At the r²SCAN+U+rVV10 level, V3(P2O7)2 (P-1) shows a largest spin moment within a sphere of 2.27 μB.

According to r²SCAN, Ba3MgRuIrO9 (P-3m1) has a largest spin moment within a sphere of 1.39 μB.

According to r²SCAN+U, MnGeTeO6 (P-31c) has a largest spin moment within a sphere of 4.35 μB, a mean spin splitting in the top 1 eV of filled states of 0.004 eV, a mean spin splitting in the bottom 1 eV of empty states of 0.004 eV and a best other order less best altermagnet of 0.7 meV per magnetic atom.

At the r²SCAN+U+rVV10 level, KCdCoCl5 (C2/c) shows a largest spin moment within a sphere of 2.59 μB.

At the r²SCAN+U level, MgNi2O4 (P-1) shows a largest spin moment within a sphere of 1.64 μB.

At the r²SCAN+rVV10 level, KGdHgTe3 (Cmcm) shows a largest spin moment within a sphere of 7.02 μB and a best other order less best altermagnet of -0.7 meV per magnetic atom.

At the r²SCAN level, Y2BiRuO8 (Cmmm) shows a largest spin moment within a sphere of 0.57 μB.

According to r²SCAN+U, Ba3VO5 (I4/mcm) has a largest spin moment within a sphere of 0.71 μB.

At the r²SCAN+U level, KFe(NO3)(PO4) (P-1) shows a largest spin moment within a sphere of 3.97 μB.

According to r²SCAN, La3MnWO6S3 (P6_3/m) has a largest spin moment within a sphere of 3.50 μB and a best other order less best altermagnet of -115 meV per magnetic atom.

At the r²SCAN level, CaY2Sc (P4/mmm) shows a largest spin moment within a sphere of 0.40 μB.

At the r²SCAN+U level, Ba3MnGe2O8 (P-3m1) shows a largest spin moment within a sphere of 4.27 μB.

At the r²SCAN+U level, Na2MnCl4 (Pbam) shows a largest spin moment within a sphere of 4.49 μB, a mean spin splitting in the top 1 eV of filled states of 0.003 eV, a mean spin splitting in the bottom 1 eV of empty states of 0.002 eV and a best other order less best altermagnet of 0.0 meV per magnetic atom.

According to r²SCAN, TiCrC2 (P63/mmc) has a largest spin moment within a sphere of 0.62 μB.

According to r²SCAN+U, GaVMoO6 (P4_2nm) has a largest spin moment within a sphere of 0.84 μB and a best other order less best altermagnet of -2.7 meV per magnetic atom.

According to r²SCAN, YMn2Pd8 (C2/m) has a largest spin moment within a sphere of 4.16 μB.

At the r²SCAN+rVV10 level, CsTcHBr6 (P-1) shows a largest spin moment within a sphere of 2.10 μB.

According to r²SCAN, Ni6AlSn (P4/mmm) has a largest spin moment within a sphere of 0.51 μB.

At the r²SCAN level, CdRhNpO6 (P-31c) shows a largest spin moment within a sphere of 1.07 μB.

According to r²SCAN+U+rVV10, K2VBr4Cl2 (C2/m) has a largest spin moment within a sphere of 0.98 μB.

At the r²SCAN+rVV10 level, K3LiNp2Se6 (C2/m) shows a largest spin moment within a sphere of 3.05 μB.

At the r²SCAN level, Li2Y2US6 (C2/m) shows a largest spin moment within a sphere of 1.89 μB.

According to r²SCAN+rVV10, Cs2MnHfSe4 (Fddd) has a largest spin moment within a sphere of 4.22 μB.

At the r²SCAN level, FeRh6Al5 (Cmmm) shows a largest spin moment within a sphere of 3.41 μB.

According to r²SCAN, ScCo2Al (P4/mmm) has a largest spin moment within a sphere of 0.96 μB and a best other order less best altermagnet of -12 meV per magnetic atom.

According to r²SCAN+U, CsNiAsO4 (R-3) has a largest spin moment within a sphere of 1.72 μB.

At the r²SCAN+rVV10 level, C7H8MnO7 (P3_221) shows a largest spin moment within a sphere of 4.09 μB.

At the r²SCAN level, ZrMnSi (P4/nmm) shows a largest spin moment within a sphere of 3.12 μB.

At the r²SCAN level, CrIr2 (Pnma) shows a largest spin moment within a sphere of 2.07 μB and a best other order less best altermagnet of -24 meV per magnetic atom.

According to r²SCAN+U, AgCoF3 (C2/m) has a largest spin moment within a sphere of 2.61 μB.

According to r²SCAN+U, lead nickel tungstate (Fm-3m) has a largest spin moment within a sphere of 1.72 μB.

At the r²SCAN level, TlFeS2 (C2/m) shows a largest spin moment within a sphere of 3.18 μB. Experiment gives it an ordered moment of 1.85 μB (for Fe, moment perpendicular to chain).